At the HISS level, MgBiO3 [R-3] (-1% biaxial strain in the (10-10) plane) shows a computed band gap of 2.81 eV.